1. Cu3 Mn1 Pd12 [P4/mmm, no. 123]: r²SCAN elastic shear modulus 52.8 GPa, Young's modulus E 144 GPa, negative ratio of transverse to axial strain 0.36, calculated density 11 g/cc, incompressibility K 175 GPa, universal elastic anisotropy (AU) 1.2
2. Ca1 La3 Mg1 [C2/m, no. 12]: r²SCAN elastic shear modulus 13.2 GPa, Young's modulus E 33.2 GPa, negative ratio of transverse to axial strain 0.26, calculated density 4.45 g/cc, incompressibility K 22.5 GPa, universal elastic anisotropy (AU) 1.4
3. K2Zn3(SeO3)4 [C2/c]: r²SCAN elastic shear modulus 12.8 GPa, Young's modulus E 33.7 GPa, negative ratio of transverse to axial strain 0.32, calculated density 3.83 g/cc, incompressibility K 30.7 GPa, universal elastic anisotropy (AU) 1.9 [lab value: density 3.89 g/cm³ (calculated from X-ray cell)]
4. Ag1 Au6 Zn2 [C2/m, no. 12]: r²SCAN elastic shear modulus 17.5 GPa, Young's modulus E 50.3 GPa, negative ratio of transverse to axial strain 0.44, calculated density 15.6 g/cc, incompressibility K 128 GPa, universal elastic anisotropy (AU) 9.2